DFT results

monoclinic Y2Si3O3N4 (No. 4); r2SCAN+rVV10; calculated density 4.31 g cm⁻³; decomposition energy ΔE_d (compound minus competing phases) -4 meV/atom; cohesion energy 6.66 eV/atom
orthorhombic La5Pb2As (No. 55), non-spin-polarized; r2SCAN+rVV10; calculated density 7.39 g cm⁻³; cohesion energy 4.74 eV/atom; Fermi-level density of states 0.961 per eV per atom
monoclinic hafnium tetrachloride (No. 13); DFT-r2SCAN; calculated density 3.65 g cm⁻³; decomposition energy ΔE_d (compound minus competing phases) -514 meV/atom; cohesion energy 4.42 eV/atom [measured: density 3.9 g/cm³, cohesive energy 4.33 eV per atom (heats of formation)]
hexagonal Y3Co8Sn4 (No. 186); DFT-r2SCAN; calculated density 7.86 g cm⁻³; decomposition energy ΔE_d (compound minus competing phases) 83 meV/atom; cohesion energy 4.49 eV/atom; Fermi-level density of states 0.56 per eV per atom
hexagonal Na6BeO4 (No. 186); r2SCAN+rVV10; calculated density 2.78 g cm⁻³; decomposition energy ΔE_d (compound minus competing phases) 18 meV/atom; cohesion energy 3.70 eV/atom
rhombohedral Cs6OCl4 (No. 167); r2SCAN+rVV10; calculated density 3.86 g cm⁻³; decomposition energy ΔE_d (compound minus competing phases) 7 meV/atom; cohesion energy 3.19 eV/atom
BaGa2GeSe6 (P1); r2SCAN+rVV10; calculated density 5.15 g cm⁻³; decomposition energy ΔE_d (compound minus competing phases) -6 meV/atom; cohesion energy 3.84 eV/atom [measured: BaGa2GeSe6 (trigonal, R3): density 5.201 g/cm³ (calculated from lattice parameters, X-ray)]
orthorhombic TaNb2Au (No. 65); DFT-r2SCAN; calculated density 13.21 g cm⁻³; decomposition energy ΔE_d (compound minus competing phases) 17 meV/atom; cohesion energy 6.18 eV/atom; Fermi-level density of states 0.66 per eV per atom
tetragonal YBi2O4I (No. 123); r2SCAN+rVV10; calculated density 7.94 g cm⁻³; decomposition energy ΔE_d (compound minus competing phases) -66 meV/atom; cohesion energy 4.91 eV/atom
triclinic IrSb2C3O3F13 (No. 2); r2SCAN+rVV10; calculated density 3.86 g cm⁻³; decomposition energy ΔE_d (compound minus competing phases) 104 meV/atom; cohesion energy 4.47 eV/atom
triclinic AgCu3Al4Te8 (No. 1); r2SCAN+rVV10; calculated density 5.33 g cm⁻³; decomposition energy ΔE_d (compound minus competing phases) 4 meV/atom; cohesion energy 3.55 eV/atom
orthorhombic ordered Hg0.5Cd0.5Te0.5S0.5 (No. 33); r2SCAN+rVV10; calculated density 6.62 g cm⁻³; decomposition energy ΔE_d (compound minus competing phases) 78 meV/atom; cohesion energy 2.29 eV/atom
V5CAs3 (P63/mcm), no spin; DFT-r2SCAN; calculated density 7.16 g cm⁻³; cohesion energy 4.90 eV/atom; Fermi-level density of states 0.817 per eV per atom
triclinic Cu20NbO12(AsO4)7 (No. 1); r2SCAN+U; calculated density 5.30 g cm⁻³; decomposition energy ΔE_d (compound minus competing phases) 21 meV/atom
hexagonal Zr3N (No. 194); DFT-r2SCAN; calculated density 6.57 g cm⁻³; decomposition energy ΔE_d (compound minus competing phases) 75 meV/atom; cohesion energy 6.43 eV/atom; Fermi-level density of states 0.87 per eV per atom
tetragonal BFO (No. 99); r2SCAN+U; calculated density 7.83 g cm⁻³; decomposition energy ΔE_d (compound minus competing phases) 19 meV/atom [measured: BiFeO3 (perovskite, R3c): density 8.331 g/cm³ (from unit-cell volume)]
AuInBi (R-3m); r2SCAN+rVV10; calculated density 11.15 g cm⁻³; decomposition energy ΔE_d (compound minus competing phases) 38 meV/atom; cohesion energy 3.14 eV/atom; Fermi-level density of states 0.34 per eV per atom
Co3Al4 (R-3m); DFT-r2SCAN; calculated density 5.32 g cm⁻³; decomposition energy ΔE_d (compound minus competing phases) 100 meV/atom; cohesion energy 4.47 eV/atom; Fermi-level density of states 0.63 per eV per atom
tetragonal Ti3Re2Ni (No. 123); DFT-r2SCAN; calculated density 10.96 g cm⁻³; decomposition energy ΔE_d (compound minus competing phases) 8 meV/atom; cohesion energy 6.03 eV/atom; Fermi-level density of states 0.61 per eV per atom
monoclinic Ti2VTe4 (No. 12); DFT-r2SCAN; calculated density 6.24 g cm⁻³; decomposition energy ΔE_d (compound minus competing phases) -15 meV/atom; cohesion energy 4.11 eV/atom; Fermi-level density of states 0.20 per eV per atom
tetragonal LuTi15O32 (No. 115); r2SCANh; calculated density 4.20 g cm⁻³; decomposition energy ΔE_d (compound minus competing phases) 54 meV/atom
monoclinic NiAu2GeO4 (No. 10); r2SCAN+U; calculated density 10.26 g cm⁻³
monoclinic SrHf15Ge16 (No. 8), non-spin-polarized; DFT-r2SCAN; calculated density 10.94 g cm⁻³; cohesion energy 5.61 eV/atom; Fermi-level density of states 0.311 per eV per atom
monoclinic AlMoO3 (No. 11); r2SCAN+U; calculated density 4.76 g cm⁻³; decomposition energy ΔE_d (compound minus competing phases) 89 meV/atom
Hg8Cd7PtTe8Se8 (P1); r2SCAN+rVV10; calculated density 7.11 g cm⁻³; decomposition energy ΔE_d (compound minus competing phases) 107 meV/atom; cohesion energy 2.30 eV/atom
tetragonal La2InO2 (No. 139); DFT-r2SCAN; calculated density 5.91 g cm⁻³; decomposition energy ΔE_d (compound minus competing phases) 24 meV/atom
NaBeMnF5 (P-1); r2SCAN+U; calculated density 3.09 g cm⁻³; decomposition energy ΔE_d (compound minus competing phases) 2 meV/atom
BiMg2FeO6 (R3); r2SCAN+rVV10; calculated density 6.12 g cm⁻³; decomposition energy ΔE_d (compound minus competing phases) 28 meV/atom; cohesion energy 4.80 eV/atom
orthorhombic TaIr (No. 51); DFT-r2SCAN; calculated density 19.55 g cm⁻³; decomposition energy ΔE_d (compound minus competing phases) 10 meV/atom; cohesion energy 8.18 eV/atom; Fermi-level density of states 0.71 per eV per atom
monoclinic Ag2CdSiTeSe3 (No. 8); r2SCAN+rVV10; calculated density 5.64 g cm⁻³; decomposition energy ΔE_d (compound minus competing phases) 62 meV/atom; cohesion energy 3.23 eV/atom
Sc5Ru (C2/m); r2SCAN+rVV10; calculated density 4.10 g cm⁻³; decomposition energy ΔE_d (compound minus competing phases) 35 meV/atom; cohesion energy 4.84 eV/atom; Fermi-level density of states 0.77 per eV per atom
CuV2Te4 (Fd-3m); r2SCAN+rVV10; calculated density 6.41 g cm⁻³; decomposition energy ΔE_d (compound minus competing phases) 62 meV/atom; cohesion energy 3.81 eV/atom; Fermi-level density of states 0.52 per eV per atom